Crystal  Space group  Theory  Result
AcCl₈KPb₂  Pmmm  r2SCAN+rVV10  5f-projected electron count per Ac site in the occupied bands 0.4; normalized first moment of the occupied Ac 5f projected density of states about the VBM -1.52 eV; 3p-projected electron count per Cl site in the occupied bands 5.5; normalized first moment of the occupied Cl 3p projected density of states about the VBM -1.47 eV
Ag₄Se₅Te  I4/m  DFT-r2SCAN  4d-projected electron count per Ag site in the occupied bands 9.7; band center ε_4d − EF of occupied Ag states -3.92 eV; 5s-projected electron count per Te site in the occupied bands 1.9; band center ε_5s − EF of occupied Te states -11.86 eV; 5p-projected electron count per Te site in the occupied bands 3.4; 4p-projected electron count per Se site in the occupied bands 4.6
SrLuCuSe3  Cmcm  DFT-r2SCAN  5d-projected electron count per Lu site in the occupied bands 2.0; 4f-projected electron count per Lu site in the occupied bands 14; normalized first moment of the occupied Lu 4f projected density of states about the VBM -4.99 eV; 3d-projected electron count per Cu site in the occupied bands 9.8; normalized first moment of the occupied Cu 3d projected density of states about the VBM -1.97 eV; 4p-projected electron count per Se site in the occupied bands 5.0
ScRu2Si2  Pbcm  DFT-r2SCAN  3d-projected electron count per Sc site in the occupied bands 1.9; band center ε_3d − EF of occupied Sc states -2.53 eV; 4d-projected electron count per Ru site in the occupied bands 7.5; band center ε_4d − EF of occupied Ru states -3.00 eV; 3p-projected electron count per Si site in the occupied bands 2.8; band center ε_3p − EF of occupied Si states -4.15 eV
C₆H₁₆Cl₂N₂O₃  P2₁  r2SCAN+rVV10  2p-projected electron count per C site in the occupied bands 2.7; normalized first moment of the occupied C 2p projected density of states about the VBM -5.19 eV; 1s-projected electron count per H site in the occupied bands 0.6; normalized first moment of the occupied H 1s projected density of states about the VBM -5.78 eV; 2p-projected electron count per O site in the occupied bands 4.7; normalized first moment of the occupied O 2p projected density of states about the VBM -3.59 eV
Sb₂Sc₃Te  P6₃/mmc  r2SCAN+rVV10  3d-projected electron count per Sc site in the occupied bands 1.9; band center ε_3d − EF of occupied Sc states -2.65 eV; 5s-projected electron count per Sb site in the occupied bands 1.6; band center ε_5s − EF of occupied Sb states -9.86 eV; 5p-projected electron count per Sb site in the occupied bands 4.0; band center ε_5p − EF of occupied Sb states -2.98 eV
Al₃LaO₁₂Sr₃Ta  Cmmm  DFT-r2SCAN  5d-projected electron count per Ta site in the occupied bands 2.4; band center ε_5d − EF of occupied Ta states -4.20 eV; 2p-projected electron count per O site in the occupied bands 5.1; band center ε_2p − EF of occupied O states -2.28 eV
BBiO₄Sr  C2/m  DFT-r2SCAN  6s-projected electron count per Bi site in the occupied bands 1.7; normalized first moment of the occupied Bi 6s projected density of states about the VBM -8.11 eV; 6p-projected electron count per Bi site in the occupied bands 1.5; normalized first moment of the occupied Bi 6p projected density of states about the VBM -3.03 eV; 2p-projected electron count per B site in the occupied bands 1.0; normalized first moment of the occupied B 2p projected density of states about the VBM -4.47 eV